Simulation summary

According to HSE06, As on Ga's site next to Sn on Ga's site in zinc-blende GaAs in F-43m (charge 0, spin 1/2, about Cs symmetry, nucleus: As with 4 Ga at 2.44 to 2.45 Å, 5.56 Å from the atom with the most spin) (remark: the isotropic part lacks core polarization; in a test radical the isotropic part was over 25% off the all-electron value) has a ⁷⁵As isotropic hyperfine coupling constant a_iso of 52.4 MHz and an axial component T of the As-75 hyperfine tensor (A∥ = a_iso + 2T) of 4.20 MHz.
According to r2SCAN on HSE06 geometries, As on Ge's site next to As on Ge's site in rutile GeO2 in P42/mnm (charge +1, spin 1/2, about C2v symmetry, nucleus: As with 6 O at 1.88 to 2.01 Å, part of the defect and with the most spin) (remark: this charge is never the stable one; the isotropic part lacks core polarization; in a test radical the isotropic part was over 25% off the all-electron value) has a ⁷⁵As isotropic hyperfine coupling constant a_iso of 6969 MHz and an axial component T of the As-75 hyperfine tensor (A∥ = a_iso + 2T) of 3.26 MHz.
At the r2SCAN on HSE06 geometries level, the Sn–As complex (SnSi–AsSi) in alpha-quartz silicon dioxide (charge 0, spin 1/2, about C1 symmetry, nucleus: As with 4 O at 1.74 to 1.83 Å, part of the defect and with the most spin) (remark: this charge is never the stable one; the isotropic part lacks core polarization; in a test radical the isotropic part was over 25% off the all-electron value) shows a ⁷⁵As isotropic hyperfine coupling constant a_iso of 4020 MHz and an axial component T of the As-75 hyperfine tensor (A∥ = a_iso + 2T) of 93.8 MHz.
According to PBEsol on HSE06 geometries, a pair made of vanadium replacing Si and As replacing Si in 4H-silicon carbide in P6_3mc, hexagonal (4H polytype, charge 0, spin 1, on the hexagonal site of Si and the quasi-cubic site of Si, about Cs symmetry, nucleus: As with 4 C at 1.89 to 1.94 Å, part of the defect, 3.17 Å from the atom with the most spin) (remark: the isotropic part lacks core polarization; in a test radical the isotropic part was over 25% off the all-electron value) has a ⁷⁵As isotropic hyperfine coupling constant a_iso of 139 MHz and an axial component T of the As-75 hyperfine tensor (A∥ = a_iso + 2T) of 2.14 MHz.